Simulation summary

Formula & Symmetry & Theory & Result \\
\hline
sodium calcium scandium fluoride (NaCaScF6) & P4_2nm, No. 102 & r²SCAN & nearest neighbours (Sc–F) 2.02 Å; nearest neighbours (Ca–F) 2.23 Å; nearest neighbours (Na–F) 2.26 Å \\
dimanganese nitride & P4_2/mnm, No. 136 & r²SCAN & nearest neighbours (Mn–N) 2.02 Å \\
platinum antimonide (Pt5Sb) & Cmmm, No. 65 & r²SCAN & nearest neighbours (Pt–Pt) 2.78 Å; nearest neighbours (Pt–Sb) 2.79 Å \\
intermetallic Sr3ScSn6 & R-3c, No. 167 & r²SCAN & nearest neighbours (Sn–Sn) 2.84 Å; nearest neighbours (Sc–Sn) 3.07 Å; nearest neighbours (Sr–Sn) 3.35 Å \\
Sr5Ag2Ga & I4/mcm & r²SCAN & nearest neighbours (Ag–Ag) 2.81 Å; nearest neighbours (Sr–Ag) 3.39 Å; nearest neighbours (Sr–Ga) 3.54 Å \\
silver aluminum selenide (AgAl5Se8) & C2, No. 5 & r²SCAN & nearest neighbours (Al–Se) 2.34 Å; nearest neighbours (Ag–Se) 2.60 Å \\
sodium strontium zinc oxide (Na2SrZn2O4) & C2/m, No. 12 & r²SCAN & nearest neighbours (Zn–O) 1.88 Å; nearest neighbours (Na–O) 2.36 Å; nearest neighbours (Sr–O) 2.48 Å \\
calcium tantalum oxynitride & P2_1/c, No. 14 & r²SCAN & nearest neighbours (Ta–N) 2.02 Å; nearest neighbours (Ta–O) 2.02 Å; nearest neighbours (Ca–O) 2.37 Å \\
Au1 K5 O2 Te1 & P4/mmm, No. 123 & r²SCAN+rVV10 & nearest neighbours (Au–O) 2.00 Å; nearest neighbours (K–O) 2.59 Å; nearest neighbours (K–Te) 3.59 Å \\
intermetallic PdAgAu4 & P-1, No. 2 & r²SCAN & nearest neighbours (Au–Au) 2.82 Å; nearest neighbours (Pd–Au) 2.82 Å; nearest neighbours (Ag–Au) 2.86 Å \\
As1 Br1 Rb4 & C2/c, No. 15 & r²SCAN+rVV10 & nearest neighbours (Rb–As) 3.49 Å; nearest neighbours (Rb–Br) 3.50 Å \\
barium calcium zirconium oxide (Ba4CaZr5O15) & P4/m, No. 83 & r²SCAN & nearest neighbours (Zr–O) 2.07 Å; nearest neighbours (Ca–O) 2.87 Å; nearest neighbours (Ba–O) 2.94 Å \\